Calculated properties

* Cu₈Ru in I4/mmm: HSE theoretical bandgap energy 0.0 eV
* MoWCoNi₂Si₄ in C2: BEEF-vdW theoretical bandgap energy 0.0 eV
* Li₃In in I4/mmm, same cell size and shape as Pd₃In: GGA-PBEsol theoretical bandgap energy 0.0 eV
* Nb₆AlSb in Pm-3: HSE theoretical bandgap energy 0.0 eV
* Fe₆Co₂PdNi in P4mm: HSE theoretical bandgap energy 0.0 eV
* CH₈AsN₃O₄ in P2₁/c, under an applied pressure of 4 GPa: rVV10 theoretical bandgap energy 3.4 eV
* La₅Cd₂Sn in I4/mcm: HSE12s theoretical bandgap energy 0.0 eV
* NdCuIn₃ in I4mm: HSE12 theoretical bandgap energy 0.0 eV
* Ga₂InPAs₂ in Imm2: HSE theoretical bandgap energy 1.3 eV
* Sc8Pt4Cu2ZnCd in P2/m, -2.4% biaxial strain in the (001) plane: HSE theoretical bandgap energy 0.0 eV
* Cu₅Zn₄Ga in P4/mmm: HSE theoretical bandgap energy 0.0 eV
* MgC₁₂, freestanding sheet: DFT-LDA theoretical bandgap energy 0.0 eV
* CuGeIn₂O₅ in P3m1: rev-vdW-DF2 theoretical bandgap energy 0.0 eV
* HgBe4SSe4 in R3m: GGA-PBEsol theoretical bandgap energy 0.6 eV
* C₇H₆FN₃O₄S₂ in P1: PBEsol+D3(BJ) theoretical bandgap energy 3.4 eV
* LiLa₂FeO₆ in R-3, -0.75% [0001] uniaxial strain: PBEsol+DMFT (remark: not the ground state) theoretical bandgap energy 1.7 eV